Simulation summary

We ran PBE0-D3(BJ)//ωB97X-D3(BJ) on the gas-phase electron-impact dissociative ionization GaH2(NiPr2) + e⁻ → NiPr2⁺ (rearranged) + GaH2 + 2e⁻ (remark: not checked against measurements) and found that its thermodynamic threshold energy at 0 K is 8.39 eV.

We ran PBE0-D3(BJ)//ωB97X-D3(BJ) on ion-pair production in the gas phase (e + CoCl(OH) → CoCl⁺ + OH⁻ + e) (remark: not checked against measurements) and found that its thermodynamic threshold energy at 0 K is 11.07 eV.

When the gas-phase ion-pair dissociation e⁻ + OsO2F2 → OsOF2⁺ + O⁻ + e⁻ is calculated with B2GP-PLYP-D3(BJ)//ωB97X-D3(BJ) (remark: not checked against measurements), the thermodynamic threshold energy at 0 K is 13.42 eV.

When the gas-phase ion-pair formation e⁻ + Zr(OH)2 → Zr(OH)⁺ + OH⁻ + e⁻ is calculated with ωB97M-V//ωB97X-D3(BJ) (remark: not checked against measurements; a ground state's spin is unsure), the thermodynamic threshold energy at 0 K is 9.83 eV.

We ran ωB97M-V//ωB97X-D3(BJ) on the gas-phase dissociative ionization e⁻ + W(iPr)Cl5 → WCl5⁺ + iPr + 2 e⁻ (remark: not checked against measurements) and found that its thermodynamic threshold energy at 0 K is 9.51 eV.

When the gas-phase ion-pair formation e⁻ + InMe(OAc) → InMe⁺ + OAc⁻ + e⁻ is calculated with B2GP-PLYP-D3(BJ)//ωB97X-D3(BJ) (remark: not checked against measurements), the thermodynamic threshold energy at 0 K is 7.00 eV.

We ran PBE0-D3(BJ)//ωB97X-D3(BJ) on the gas-phase dissociative electron attachment e⁻ + PhNO2 → C6H4NO2⁻ (SMILES O=[N+]([O-])c1[c]cccc1) + H (parent molecule: nitrobenzene) (remark: not checked against measurements) and found that its thermodynamic threshold energy at 0 K is 2.89 eV.

We ran r2SCAN-D4//ωB97X-D3(BJ) on the gas-phase dissociative electron attachment e⁻ + MnH2 → MnH⁻ + H (remark: not checked against measurements) and found that its thermodynamic threshold energy at 0 K is 2.20 eV.